Crystal  Space group  System  Theory  Remark  Isotropic component of the phosphorus-31 hyperfine tensor [MHz]  ³¹P anisotropic hyperfine coupling constant b (A∥ = a + 2b) [MHz]
cubic indium phosphide  #216  Mg–P defect pair (Mg<sub>In</sub>–P<sub>In</sub>), charge 0, spin 1/2, about C1 symmetry, nucleus: P with 3 In at 2.56 to 2.57 Å and 1 P at 2.64 Å, with the most spin  PBEsol on HSE06 geometries  the isotropic part lacks core polarization; in a test radical the isotropic part was over 25% off the all-electron value  611  85.1
zincblende gallium phosphide  #216  N–Si defect pair (N<sub>P</sub>–Si<sub>Ga</sub>), charge 0, spin 1/2, about Cs symmetry, nucleus: P with 4 Ga at 2.36 to 2.38 Å, 6.13 Å from the atom with the most spin, mean of 2 alike  HSE06  probably depends on the cell's size; the isotropic part lacks core polarization  81.9  2.60